formula, space group, case, theory, remark, result
Ta2Nb7, C2/m, -, PET-OMAD-S (machine-learned potential), -, shear modulus (VRH average) 21.91 GPa; polycrystalline Young's modulus (Hill) 62.75 GPa; Poisson's ratio (Hill) 0.432; v_L (polycrystal) 4.145 km s⁻¹; transverse acoustic velocity v_T in polycrystalline form 1.436 km s⁻¹; Debye temperature from elastic constants 186.9 K
IrPdPt2Si4, "Pm, no. 6", -, PBEsol, -, Debye temperature from elastic constants 370.0 K
C20H10N2, "P-1, no. 2", under 4 GPa, HSE06+D3, doubtful: the cell isn't fully relaxed, calculated minimum direct energy gap 1.258 eV
C9H5N, "P-1, no. 2", under 1.5 GPa, AK13, -, calculated bandgap 3.1 eV